First-principles data

amorphous In2O3, In atom (bonded to 6 O; 2.97 Å from the defect) at interstitial H (charge -1; as a hydroxyl; nearest metals In at 2.6 Å, In at 2.7 Å, In at 3.0 Å, In at 3.2 Å and In at 3.2 Å) by r²SCAN (remark: such values missed their lab check, which had only other elements; a learned potential made the glass; it may ionize in a larger cell; metals trap two of the electrons, and in HSE06 such forms are almost never as stable as charge +1; includes a lasting rearrangement of the glass; the sign means little, as η is near 1) => quadrupole coupling C_Q of ¹¹⁵In 206 MHz, field-gradient asymmetry η 0.93
α-Al2O3, substitutional bromine impurity at the oxygen site, charge +1 by HSE06 => distance from Br to Al (the 2 nearest Al) 2.18 Å, stretching force constant between Br and Al (the 2 nearest Al) 14.2 eV/Å², distance from Br to Al (the 3rd to 4th nearest Al) 2.30 Å, stretching force constant between Br and Al (the 3rd to 4th nearest Al) 8.5 eV/Å²
GeSi3 (space group P-4m2, no. 115), substitutional copper impurity at the silicon site, an ordered alloy, on the 2g site with 2 Si + 2 Ge neighbours at a mean 2.38 Å by r2SCAN with HSE06 band edges (remark: less sure for a partly filled d or f shell; a charge may not be stable; this method missed its lab check) => transition level above valence band (-1/-2) 0.88 eV, transition level below conduction band (-1/-2) 0.04 eV
amorphous Si3N4 with 4.3 NH2 and 4.3 NH per nm², etch step (*N)2SiF2 + HF(g) → (*N)SiF3 + *NH (HF breaking the Si-N back bond, with a neighbouring group of the surface as the proton's relay; once the site has reacted with 1 HF), at the Si that starts bonded to F at 1.59, F at 1.61, N at 1.73 and N at 1.75 Å, whose 1.73 Å bond breaks, 1.16 nm² cell by r2SCAN+rVV10 (remark: one patch of a glass that a learned potential made; one site of one small amorphous model; the surface is metastable, as it has a lower form) => calculated gap of the thin slab with its surface states (before the step) 4.02 eV
electron-impact ion-pair formation from gas-phase ZrO(OH) giving Zr(OH)⁺ and O⁻ by CCSD(T)//ωB97X-D3(BJ) (remark: not checked against measurements) => thermochemical threshold energy at 0 K 12.61 eV
Ir (space group Fm-3m, no. 225), substitutional Ar on the Ir site at the 1/2⟨110⟩ edge dislocation, Burgers vector 1/2⟨110⟩, line along ⟨112⟩, glide plane (111), one defect per 9.4 Å of line by r2SCAN on PBEsol geometries (remark: this method missed its lab check in other metals; the core shifts or is rebuilt, so it depends on the defects' spacing) => binding energy to the dislocation (positive if they attract) 3.74 eV
non-crystalline HfO2 with 6.7 surface OH groups per square nanometer, reaction Hf(NMe2)4 → HfC8H24N4(H)* (in which the surface's O-H bond parts, with what it took from the surface in brackets; Hf(NMe2)4 = tetrakis(dimethylamido)hafnium) at a full inhibitor layer of methoxytrimethylsilane (bound by SiMe3(OMe) + H* → SiC3H9* + CH4O; 2.5 per nm²), less one molecule per cell,, 1.19 nm² cell by HSE06-D3(BJ)//r2SCAN+rVV10 (remark: not checked against measurements; from a constrained structure, not a true saddle; one patch of a glass that a learned potential made) => transition-state energy (relative to the separated reactants) -0.84 eV, activation barrier (from the adsorbed state) 0.36 eV, shift of the transition-state energy by the inhibitor (inhibited less uninhibited surface, each at its best site) 1.64 eV
amorphous InGaZnO_x (In/Ga/Zn molar ratio 1/3/6), Ga atom (bonded to 4 O; 3.97 Å from the defect) at an O vacancy holding one H (charge -1; as H on metal; the missing O was bonded to 1 Ga and 2 Zn; nearest metals Ga at 1.5 Å, Zn at 1.7 Å, Zn at 1.8 Å, Zn at 2.7 Å and Ga at 3.3 Å) by r²SCAN (remark: not checked against measurements; a learned potential made the glass; metals trap two of the electrons, and in HSE06 such forms are almost never as stable as charge +1; without the cell's charged background, about 0.2 eV higher per unit of positive charge; with the core hole its sign may differ) => initial-state Ga 1s binding-energy shift (relative to its element's mean in the defect-free film) 0.24 eV, initial-state Ga 1s binding-energy shift (relative to the same atom without the defect) -0.13 eV
wurtzite CdSe (space group P63mc, no. 186), substitutional tantalum impurity at the cadmium site by HSE06 => zero phonon line (electron capture at charge +3) 0.94 eV, relaxation energy (electron capture at charge +3) 0.30 eV, mean phonon energy (electron capture at charge +3) 24 meV, lower bound on the Huang Rhys factor (electron capture at charge +3) 12.4, classical barrier to nonradiative capture (electron capture at charge +3) 0.33 eV, emission peak if radiative (electron capture at charge +3) 0.63 eV
amorphous SiO2 with 4.1 OH per nm², band of the wag of CH2 bonded to C and N (mixed with the umbrella of CH3 bonded to C; 2 modes per cell) at the reacting site before the step O-H* + O-Hf(NEtMe)3* → (O)2Hf(NEtMe)2* + HNEtMe (earlier: Hf(NEtMe)4 binds at O-H and loses NEtMe as HNEtMe), 1.5 nm² cell by rev-vdW-DF2 (remark: not checked against measurements; one small patch, and a learned potential made the glass) => infrared intensity (per cell, field normal to the surface) 14 km/mol
a-Ga-Zn-O (cation ratio Ga:Zn = 1:5), Zn atom (neighbours O at 1.87, 1.91 and 1.97 Å; nearest metal Ga at 2.88 Å; 2.3 Å from the defect) at an O vacancy (charge +2; the missing O was bonded to 1 Ga and 3 Zn; nearest metals Zn at 2.1 Å, Zn at 2.2 Å, Zn at 2.3 Å, Ga at 2.4 Å and Zn at 3.5 Å) by r²SCAN (remark: not checked against measurements; a learned potential made the glass; includes a lasting rearrangement of the glass; without the cell's charged background, about 0.2 eV higher per unit of positive charge; with the core hole its sign may differ) => initial-state Zn 1s binding-energy shift (relative to its element's mean in the defect-free film) 1.08 eV, initial-state Zn 1s binding-energy shift (relative to the same atom without the defect) 1.24 eV
NbPd2 (space group Immm, no. 71) by r²SCAN (remark: not checked against measurements) => Fermi surface area summed over both spins 36.0 Å⁻², mean Fermi velocity 6.22 ×10⁵ m/s, density of states at the Fermi level 0.585 states/(eV atom)